First-principles data

With DFT-PBE, we obtain for CrFeCuGa (P4mm) (at 4 GPa) a change in volume of -3.254 %.

Calculations on MgCd2S3 (No. 186) (under an applied pressure of 1.5 GPa) with DFT-r2SCAN yield a change in volume of -2.328 %.

With DFT-r2SCAN, we obtain for sellaite (magnesium difluoride) (under an applied pressure of 7.5 GPa) a change in volume of -5.815 %.

With DFT-PBEsol, we obtain for InTlBi2 (No. 156) (under an applied pressure of 3 GPa) a change in volume of -7.241 %.

With DFT-PBE, we obtain for Hf3Ti4N7 (R-3m) (at 8 GPa) a change in volume of -2.789 %.

With DFT-r2SCAN, we obtain for LuNbO4 (lutetium orthoniobate) (No. 115) (under an applied pressure of 2.5 GPa) a change in volume of -1.290 %.

Calculations on Ta2Mo2O11 (No. 166) (under an applied pressure of 2 GPa) with PBE+D3(BJ) yield a change in volume of -5.104 %.

Calculations on Mn2AsBr (No. 156) (under an applied pressure of 2 GPa) with rVV10 yield a change in volume of -7.492 %.